[PET-OMat-S (machine-learned potential)] CsYGa4H4 (P2/m): lowest optical phonon at the zone centre (negative if imaginary) = -74.45 cm⁻¹
[PBE0@PBE] InGaAlP3 (Cm, #8), -0.8% biaxial strain in the (100) plane: computed smallest direct gap = 2.971 eV
[PBEsol] Ni3CoN (R3m, #160): computed band gap = 0.00 eV
[WC] K2LiLuCl6 (R-3m, #166): computed band gap = 4.98 eV